DFT results

When Be2Si5H10 [#2] is calculated with hybrid DFT (HSE06), the calculated band gap is 3.2 eV. When V6SiC3 [#11] is calculated with r2SCAN, at 300 K with vibrations, the volume at 300 K with vibrations by r2SCAN is 10.91 Å³ per atom. When SrTh4V6O24 [#5] (temperature: 300) is calculated with hybrid DFT (HSE06), the lattice thermal conductivity in its best direction at 300 K by the Boltzmann equation in HSE06 is 2.81 W/(m K), the mean lattice thermal conductivity with one isotope of each element at 300 K by the Boltzmann equation in HSE06 is 2.25 W/(m K), the share of the heat-carrying phonons' scattering that is by four-phonon collisions at 300 K by the Boltzmann equation in HSE06 is 4.3 %, the free path beyond which half of the heat is carried at 300 K by the Boltzmann equation in HSE06 is 27.9 nm, the lattice thermal conductivity along a at 300 K by the Boltzmann equation in HSE06 is 2.80 W/(m K) and the lattice thermal conductivity along b at 300 K by the Boltzmann equation in HSE06 is 1.90 W/(m K). We ran r2SCAN+U+rVV10 on CoAl(BO3)2 [#148] and found that its density is 4.31 g/cm³ and its energy above competing phases is 18 meV/atom. When the Cu5S2Cl3(1 0 1) surface [#5] is calculated with DFT-PBEsol, the surface energy is 0.2 J/m2. We ran DFT (r2SCAN) on MgZnBe4N4 [P-3m1] and found that its density is 3.96 g/cm³, its energy above competing phases is 45 meV/atom and its cohesive energy is 4.73 eV/atom. We ran DFT (r2SCAN) on BiAl2Te4 [#126] and found that its bulk modulus is 18 GPa. When Hf5ON4 [#87] is calculated with DFT (r2SCAN), the density is 13.78 g/cm³, the energy above competing phases is 161 meV/atom, the cohesive energy is 7.34 eV/atom and the states at Fermi level is 0.28 per eV per atom. We ran derived from displacements and Berry phases for the dielectric response (r2SCAN) on YRuO4 [#14] and found that its lowest polar vibration is 93 cm⁻¹. When TiNbO4 [#18] is calculated with r2SCAN+U, the formation energy is -3.1 eV/atom. We ran AMSET without the carriers' screening of phonons (r2SCAN's bands fitted to HSE06's, with spin-orbit coupling) on K3HTe [Pm-3m] (temperature: 900, bands: hse06, carriers: holes, doping: 19) and found that its mobility of holes at 900 K by AMSET is 0.0 cm²/(V s), its mobility of holes at 900 K by AMSET along the second-best axis is 0.0 cm²/(V s), its share of polar phonons in the pure crystal's scattering of holes at 900 K is 95 %, its rate at which polar phonons scatter holes in the pure crystal at 900 K is 1651.0 per ps, its mobility with 10¹⁹ holes per cm³ at 900 K by AMSET is 0.0 cm²/(V s) and its conductivity with 10¹⁹ holes per cm³ at 900 K by AMSET is 1 S/cm. We ran r2SCAN+rVV10 on the B6O7N5H11(0 1 0) surface [#2] and found that its ionization potential is 6.5 eV.